DFT results

At the r²SCAN+rVV10 level, wurtzite AlN co-doped with Mg (25% of cation sites) and Zr (25% of cation sites) (zero stress, single Al24Mg12Zr12N48 SQS, homogeneous polarization switching via the nonpolar h-BN-like phase) (remark: this method missed its lab check; real films switch at far lower fields) shows an intrinsic coercive field from the path's steepest slope (forward) of 7.8 MV/cm and an intrinsic coercive field from the path's steepest slope (backward) of 8.4 MV/cm.
At the GGA-PBEsol level, Ge-alloyed polar Pca2₁ ZrO2 with Ge on 6.25% of cation sites (film orientation (111), biaxial strain +2%, one Zr30Ge2O64 SQS, switching path: uniform, via tetragonal) (remark: the same calculation in r2SCAN+rVV10 missed its lab check; the polar phase is strongly distorted; the tetragonal structure is distorted; real films switch at far lower fields) shows an intrinsic coercive field from the path's steepest slope (forward) of 8.6 MV/cm and an intrinsic coercive field from the path's steepest slope (backward) of 5.8 MV/cm.
At the r²SCAN+rVV10 level, wurtzite GaN co-doped with Ca (8.33% of cation sites) and Ta (4.17% of cation sites) (zero stress, single Ga42Ca4Ta2N48 SQS, homogeneous polarization switching via the nonpolar h-BN-like phase) (remark: this method missed its lab check; real films switch at far lower fields) shows an intrinsic coercive field from the path's steepest slope (forward) of 33.3 MV/cm and an intrinsic coercive field from the path's steepest slope (backward) of 34.1 MV/cm.
At the GGA-PBEsol level, oxygen-deficient ferroelectric o-phase HfO2 (Pca2_1), uncompensated, O-site vacancy fraction 4.69% (polarization flipped uniformly in a stress-free Hf32O61 cell, polar layers and nonpolar spacers trading roles) (remark: the same calculation in r2SCAN+rVV10 missed its lab check; real films switch at far lower fields) shows an intrinsic coercive field from the path's steepest slope (forward) of 18.3 MV/cm and an intrinsic coercive field from the path's steepest slope (backward) of 12.4 MV/cm.
According to GGA-PBEsol, the polar o-phase of ZrO2 (Pca2_1) with Sn substituting 3.12% of the cations and 1.56% of the O sites left vacant without charge compensation (mechanically free, single SQS configuration Zr31SnO63, uniform polarization flip, spacer layers turn polar and polar layers turn into spacers) (remark: the same calculation in r2SCAN+rVV10 missed its lab check; real films switch at far lower fields) has an intrinsic coercive field from the path's steepest slope (forward) of 9.6 MV/cm and an intrinsic coercive field from the path's steepest slope (backward) of 7.6 MV/cm.
According to r²SCAN+rVV10, wurtzite GaN with Mg on 4.17% of the cation sites and Hf on 4.17% of the cation sites (stress-free, one quasi-random Ga44Mg2Hf2N48 cell, uniform polarization reversal through the layered hexagonal structure) (remark: this method missed its lab check; real films switch at far lower fields) has an intrinsic coercive field from the path's steepest slope (forward) of 36.5 MV/cm and an intrinsic coercive field from the path's steepest slope (backward) of 35.4 MV/cm.
According to r²SCAN+rVV10, Ge-alloyed polar Pca2₁ Hf0.5Zr0.5O2 with Ge on 6.25% of cation sites ((111)-oriented film at -2% epitaxial strain, biaxial, one Hf15Zr15Ge2O64 special quasirandom structure, uniform switching through the Pbcm phase, oxygen ions passing through the cation planes) (remark: this method missed its lab check; real films switch at far lower fields) has an intrinsic coercive field from the path's steepest slope (forward) of 16.7 MV/cm and an intrinsic coercive field from the path's steepest slope (backward) of 15.3 MV/cm.
According to DFT-LDA, Pca2₁ Hf0.5Zr0.5O2 with 6.25% Ga on cation sites, compensated by vacancies on 1.56% of O sites ((001)-oriented film at -2% epitaxial strain, biaxial, one Hf15Zr15Ga2O63 special quasirandom structure, uniform switching through the Pbcm phase, oxygen ions passing through the cation planes) (remark: the same calculation in r2SCAN+rVV10 missed its lab check; real films switch at far lower fields) has an intrinsic coercive field from the path's steepest slope (forward) of 15.6 MV/cm and an intrinsic coercive field from the path's steepest slope (backward) of 14.9 MV/cm.
At the DFT-LDA level, Pca2₁ ZrO2 with 9.38% Mn on cation sites, compensated by vacancies on 4.69% of O sites (stress-free, single Zr29Mn3O61 special quasirandom structure, collective polarization reversal through the Pbcm intermediate with oxygen crossing the cation planes) (remark: the same calculation in r2SCAN+rVV10 missed its lab check; a more distorted form of the stress-free polar phase is lower; real films switch at far lower fields) shows an intrinsic coercive field from the path's steepest slope (forward) of 16.8 MV/cm and an intrinsic coercive field from the path's steepest slope (backward) of 11.2 MV/cm.
At the GGA-PBEsol level, Y–Sc co-doped polar o-phase ZrO2 (Pca2_1) with Y on 3.12% and Sc on 3.12% of cation sites, compensated by vacancies on 1.56% of O sites (stress-free, single Zr30YScO63 special quasirandom structure, collective polarization reversal through the nonpolar tetragonal intermediate) (remark: the same calculation in r2SCAN+rVV10 missed its lab check; real films switch at far lower fields) shows an intrinsic coercive field from the path's steepest slope (forward) of 8.4 MV/cm and an intrinsic coercive field from the path's steepest slope (backward) of 7.4 MV/cm.
At the r²SCAN level, Pca2₁ HfO2 with In on 3.12% and Ta on 3.12% of the cation sites (stress-free, single Hf30InTaO64 special quasirandom structure, collective polarization reversal through the nonpolar tetragonal intermediate) (remark: the same calculation in r2SCAN+rVV10 missed its lab check; real films switch at far lower fields) shows an intrinsic coercive field from the path's steepest slope (forward) of 20.1 MV/cm and an intrinsic coercive field from the path's steepest slope (backward) of 19.3 MV/cm.
At the GGA-PBEsol level, polar orthorhombic (Pca21) Hf0.5Zr0.5O2 ((001)-oriented film at +2% epitaxial strain, biaxial, one Hf16Zr16O64 special quasirandom structure, uniform switching through the Pbcm phase, oxygen ions passing through the cation planes) (remark: the same calculation in r2SCAN+rVV10 missed its lab check; real films switch at far lower fields) shows an intrinsic coercive field from the path's steepest slope (forward) of 15.3 MV/cm and an intrinsic coercive field from the path's steepest slope (backward) of 15.5 MV/cm.
At the r²SCAN+rVV10 level, wurtzite GaN co-doped with Li (4.17% of cation sites) and Zr (8.33% of cation sites) (zero stress, single Ga42Zr4Li2N48 SQS, homogeneous polarization switching via the nonpolar h-BN-like phase) (remark: this method missed its lab check; real films switch at far lower fields) shows an intrinsic coercive field from the path's steepest slope (forward) of 32.0 MV/cm and an intrinsic coercive field from the path's steepest slope (backward) of 30.7 MV/cm.
At the DFT-LDA level, P6_3mc AlN ((0001) epitaxial film, biaxial strain of +1%, spatially uniform P reversal passing through hexagonal BN-like layers) (remark: the same calculation in r2SCAN+rVV10 missed its lab check; real films switch at far lower fields) shows an intrinsic coercive field from the path's steepest slope (forward) of 32.7 MV/cm and an intrinsic coercive field from the path's steepest slope (backward) of 32.5 MV/cm.
According to r²SCAN+rVV10, wurtzite-type AlN with erbium substituted on 33.3% of the cation sites (zero stress, single Al32Er16N48 SQS, homogeneous polarization switching via the nonpolar h-BN-like phase) (remark: this method missed its lab check; real films switch at far lower fields) has an intrinsic coercive field from the path's steepest slope (forward) of 23.0 MV/cm and an intrinsic coercive field from the path's steepest slope (backward) of 24.1 MV/cm.
At the r²SCAN+rVV10 level, Pca2₁ HfO2 with 12.5% Er on cation sites, compensated by vacancies on 3.12% of O sites (mechanically free, single SQS configuration Hf28Er4O62, uniform polarization flip, spacer layers turn polar and polar layers turn into spacers) (remark: this method missed its lab check; real films switch at far lower fields) shows an intrinsic coercive field from the path's steepest slope (forward) of 9.3 MV/cm and an intrinsic coercive field from the path's steepest slope (backward) of 4.0 MV/cm.